DFT results

crystal; system; functional; remark; result
α-cristobalite SiO2(101) with 4.9 NH2 per nm²; "surface N atom (bonded to 2 H and Si; 0.4 Å below the surface's top heavy atom; one of 4 alike)"; r2SCAN on r2SCAN+rVV10 geometries; "one of several forms of this termination; the surface is metastable, as it has a lower form"; "ground-state partial charge on N from Bader analysis -1.64 e; net Bader charge of the core-ionized nitrogen atom, core-hole charge included -1.41 e"
bare TiN(100); "surface N atom (bonded to 5 Ti, and to Hf of the adsorbate; level with the adsorbate-free surface's top heavy atom) beside intact adsorbed Hf(OMe)4, coverage 0.86 per nm²"; r2SCAN on r2SCAN+rVV10 geometries; -; "ground-state partial charge on N from Bader analysis -1.78 e; net Bader charge of the core-ionized nitrogen atom, core-hole charge included -1.48 e"
gaseous bis(bis(trimethylsilyl)amido)tin (Sn(hmds)2); "N atom (bonded to 2 Si and Sn; one of 2 alike), isolated molecule"; r2SCAN on r2SCAN+rVV10 geometries; -; "ground-state partial charge on N from Bader analysis -2.09 e; net Bader charge of the core-ionized nitrogen atom, core-hole charge included -1.62 e"
amorphous InGaZnO4 surface with OH at an areal density of 6.9 nm⁻²; "N atom (in a molecule with no bond to the surface; bonded to H and 2 Si; accepting an H bond from O, donating an H bond to O) of intact adsorbed SiMe3(NHSiMe3), coverage 0.86 per nm²"; r2SCAN on r2SCAN+rVV10 geometries; "one small patch, and a learned potential made the glass; the surface is metastable, as it has a lower form"; "ground-state partial charge on N from Bader analysis -1.97 e; net Bader charge of the core-ionized nitrogen atom, core-hole charge included -1.56 e; core-hole-induced increase in the adsorbate's Bader electron count (overestimates CT) 0.14"